DFT-LDA run on Se in C2/m (remark: doubtful: it includes the strain energy of another functional's geometry) finished: energy relative to the P3221 structure = 43.59 meV/atom